DFT results

## GaFe (Pm3̄m, #221)
HSE results
remark: doubtful: the run may have ended in a false, metastable or unconverged electronic or spin state
highest spin moment of any atom: 3.093 μB

## Ni₂Rb₃CsO₄ (Amm2, #38)
r²SCAN results
highest spin moment of any atom: 1.317 μB

## CoRhO4 (P2/m)
HSE06+D3(BJ) results
highest spin moment of any atom: 1.063 μB

## ZrVBr6 (P-31m)
HISS results
highest spin moment of any atom: 2.630 μB

## VGdO₄ (I4₁/a, #88)
PBEsol+SOC results
highest spin moment of any atom: 6.744 μB
maximum on-site orbital magnetic moment (absolute value): 0.014 μB

## MoBaF₆ (R3̄m, #166)
PBEsol+U results
highest spin moment of any atom: 1.343 μB

## CuCrSi₂Te₆ (R3, #146)
HISS results
highest spin moment of any atom: 3.463 μB

## Ga₂CoSe₄ (I4̄2m, #121), under biaxial strain of -0.75% in the (001) plane
HISS results
highest spin moment of any atom: 2.639 μB
energy relative to the unstrained structure: 0.806 meV/atom
average in-plane normal stress (+ tensile, − compressive): -0.723 GPa

## LiLu2RuO6 (P21/c), on the lattice of LiLa2RuO6
r²SCAN results
remark: doubtful: differences from other cells or methods may come from unequal k-meshes, smearings or other settings
highest spin moment of any atom: 1.833 μB

## Cs2NiF5 (P4/mmm)
PBEsol+U results
highest spin moment of any atom: 0.878 μB

## VCl₂ (C2/m, #12), +3% shear, axes [010] and [001]
HISS results
highest spin moment of any atom: 2.634 μB

## CuAcTeO₆ (P312, #149), +3.6% shear, axes [112̄0] and [0001]
mBEEF results
highest spin moment of any atom: 0.991 μB

## TaWVO₆ (P4₂nm, #102)
HSE results
remark: not the ground state
highest spin moment of any atom: 2.137 μB

## MnCoSe2 (P-4m2)
HSE results
remark: doubtful
highest spin moment of any atom: 4.093 μB

## MnCd₂I₆ (P3̄1m, #162)
DFT-LDA results
highest spin moment of any atom: 4.275 μB

## MgMn3STe3 (Amm2)
LAK results
remark: not the ground state
highest spin moment of any atom: 4.499 μB